When a Ga atom (neighbours O at 1.82, 1.84, 1.89 and 1.90 Å; nearest metal Ga at 3.06 Å; 2.35 Å from the defect) at interstitial H (charge +1; as a hydroxyl; nearest metals Ga at 2.4 Å, Ga at 2.5 Å, Ga at 2.7 Å, Ga at 3.1 Å and Ga at 3.4 Å) in amorphous Ga-Zn oxide (Ga:Zn = 5:1) is calculated with r2SCAN ΔSCF (remark: not checked against measurements; a learned potential made the glass; includes a lasting rearrangement of the glass; without the cell's charged background, about 0.2 eV higher per unit of positive charge), the Ga 2p chemical shift in binding energy, referenced to the average of all Ga sites in the defect-free film is 0.59 eV.

When a Ga atom (neighbours O at 1.81, 1.89, 1.89, 1.92 and 2.35 Å; nearest metal Zn at 2.76 Å) in amorphous In-Ga-Zn oxide (In:Ga:Zn = 1:3:2) (defect-free, quenched sample 6) is calculated with HSE06 ΔSCF on r2SCAN geometries (remark: not checked against measurements; a learned potential made the glass), the Ga 2p chemical shift in binding energy, referenced to the average of all Ga sites in the defect-free film is -0.33 eV.

When a Ga atom (with a share of the trapped electrons; neighbours O at 1.89, 1.94 and 2.01 Å; nearest metal Ga at 2.56 Å; 1.5 Å from the defect) at an O vacancy holding one H (charge -1; as H on metal; the missing O was bonded to 3 Ga and 1 Zn; nearest metals Ga at 1.5 Å, Ga at 1.8 Å, Zn at 2.2 Å, Ga at 2.4 Å and Zn at 3.4 Å) in amorphous InGaZnO_x (In/Ga/Zn molar ratio 1/4/1) is calculated with HSE06 ΔSCF on r2SCAN geometries (remark: not checked against measurements; a learned potential made the glass; it may ionize in a larger cell; metals trap two of the electrons, and in HSE06 such forms are almost never as stable as charge +1; without the cell's charged background, about 0.2 eV higher per unit of positive charge), the Ga 2p chemical shift in binding energy, referenced to the average of all Ga sites in the defect-free film is -0.84 eV.

When a Ga atom (neighbours O at 1.83, 1.87, 1.87 and 2.29 Å; H at 1.73 Å; nearest metal Ga at 3.09 Å; 1.73 Å from the defect) at an O vacancy holding two H (charge +2; as one H on metal and a hydroxyl; the missing O was bonded to 3 Ga; nearest metals Ga at 1.9 Å, Ga at 2.0 Å, Ga at 2.4 Å, In at 3.3 Å and Ga at 3.3 Å) in amorphous In-Ga-O with In:Ga = 1:1 is calculated with r2SCAN ΔSCF (remark: not checked against measurements; a learned potential made the glass; without the cell's charged background, about 0.2 eV higher per unit of positive charge), the Ga 2p chemical shift in binding energy, referenced to the average of all Ga sites in the defect-free film is 0.66 eV.

When a Ga atom (neighbours O at 1.83, 1.91, 1.93, 1.96 and 2.16 Å; nearest metal In at 3.13 Å; 2.69 Å from the defect) at interstitial H (charge +1; as a hydroxyl; nearest metals In at 2.6 Å, Ga at 2.6 Å, Ga at 2.7 Å, In at 2.9 Å and In at 2.9 Å) in amorphous In-Ga-O with In:Ga = 3:1 is calculated with r2SCAN ΔSCF (remark: not checked against measurements; a learned potential made the glass; without the cell's charged background, about 0.2 eV higher per unit of positive charge), the Ga 2p chemical shift in binding energy, referenced to the average of all Ga sites in the defect-free film is 0.12 eV.

When a Ga atom (neighbours O at 1.81, 1.83, 1.89 and 1.92 Å; nearest metal Ga at 2.72 Å; 3.09 Å from the defect) at interstitial H (charge +1; as a hydroxyl; nearest metals Zn at 2.3 Å, Ga at 2.4 Å, Zn at 2.8 Å, Ga at 3.0 Å and Ga at 3.1 Å) in amorphous Ga-Zn-O with Ga:Zn = 2:1 is calculated with LAK ΔSCF on r2SCAN geometries (remark: not checked against measurements; a learned potential made the glass; without the cell's charged background, about 0.2 eV higher per unit of positive charge), the Ga 2p chemical shift in binding energy, referenced to the average of all Ga sites in the defect-free film is 0.75 eV.

We ran HSE06 ΔSCF on r2SCAN geometries on a Ga atom (neighbours O at 1.83, 1.91, 1.94 and 2.23 Å; H at 1.63 Å; nearest metal In at 2.84 Å; 1.63 Å from the defect) at an O vacancy holding one H (charge -1; as H on metal; the missing O was bonded to 2 In, 1 Ga and 1 Zn; nearest metals Ga at 1.9 Å, Zn at 2.1 Å, In at 2.2 Å, In at 2.4 Å and In at 3.6 Å) in amorphous In-Ga-Zn oxide (In:Ga:Zn = 3:2:1) (remark: not checked against measurements; a learned potential made the glass; it may ionize in a larger cell; metals trap two of the electrons, and in HSE06 such forms are almost never as stable as charge +1; without the cell's charged background, about 0.2 eV higher per unit of positive charge) and found that its Ga 2p chemical shift in binding energy, referenced to the average of all Ga sites in the defect-free film is -0.28 eV.

We ran HSE06 ΔSCF on r2SCAN geometries on a Ga atom (neighbours O at 1.81, 1.83 and 1.88 Å; H at 1.56 Å; nearest metal Ga at 2.78 Å; 1.56 Å from the defect) at interstitial H (charge -1; as H on metal; nearest metals Ga at 1.6 Å, Ga at 2.3 Å, Ga at 2.5 Å, Ga at 2.7 Å and Ga at 3.0 Å) in amorphous InGaZnO_x (In/Ga/Zn molar ratio 2/3/1) (remark: not checked against measurements; a learned potential made the glass; usually not the lowest form at this charge; without the cell's charged background, about 0.2 eV higher per unit of positive charge) and found that its Ga 2p chemical shift in binding energy, referenced to the average of all Ga sites in the defect-free film is -0.50 eV.

When a nearest-neighbor Sn<sub>Ga</sub>–H<sub>i</sub> pair in monoclinic Ga<sub>2</sub>O<sub>3</sub> (charge 0, on the Ga site with 6 O at 1.94 to 2.07 Å, atom: Ga with 1 H at 1.70 Å and 4 O at 1.88 to 1.90 Å, 1.7 Å from the defect) is calculated with HSE06 ΔSCF on r2SCAN geometries (remark: such values missed their lab check, which had only other elements), the Ga 2p core-level shift relative to the same site in the perfect crystal is -0.53 eV and the Ga 2p core-level shift with respect to the site-averaged pristine bulk value is -0.49 eV.

When a Ga atom (with a share of the trapped electrons; neighbours O at 1.82, 1.98 and 1.99 Å; nearest metal Ga at 2.42 Å; 1.44 Å from the defect) at an O vacancy (charge 0; the missing O was bonded to 3 Ga; nearest metals Ga at 1.4 Å, Ga at 1.6 Å, Ga at 2.3 Å, In at 3.2 Å and In at 3.7 Å) in amorphous In-Ga oxide (In:Ga = 1:2) is calculated with r2SCAN ΔSCF (remark: not checked against measurements; a learned potential made the glass; includes a lasting rearrangement of the glass), the Ga 2p chemical shift in binding energy, referenced to the average of all Ga sites in the defect-free film is -0.60 eV.

We ran r2SCAN ΔSCF on a Ga atom (neighbours O at 1.84, 1.84, 1.84 and 1.85 Å; nearest metal Zn at 2.98 Å; 3.2 Å from the defect) at interstitial H (charge +1; as a hydroxyl; nearest metals In at 2.7 Å, In at 2.8 Å, In at 3.0 Å, Ga at 3.2 Å and Ga at 3.3 Å) in amorphous InGaZnO4 of low density (5.53 g/cm³) (remark: not checked against measurements; a learned potential made the glass; includes a lasting rearrangement of the glass; without the cell's charged background, about 0.2 eV higher per unit of positive charge) and found that its Ga 2p chemical shift in binding energy, referenced to the average of all Ga sites in the defect-free film is 0.09 eV.

We ran r2SCAN ΔSCF on a Ga atom (with a share of the trapped electrons; neighbours O at 1.87, 1.88 and 1.95 Å; nearest metal Zn at 2.39 Å; 1.68 Å from the defect) at an O vacancy (charge 0; the missing O was bonded to 2 Ga and 1 Zn; nearest metals Ga at 1.7 Å, Zn at 1.9 Å, Ga at 2.9 Å, Ga at 3.0 Å and Ga at 3.6 Å) in amorphous Ga-Zn-O with Ga:Zn = 1:1 (remark: not checked against measurements; a learned potential made the glass; includes a lasting rearrangement of the glass) and found that its Ga 2p chemical shift in binding energy, referenced to the average of all Ga sites in the defect-free film is -0.42 eV.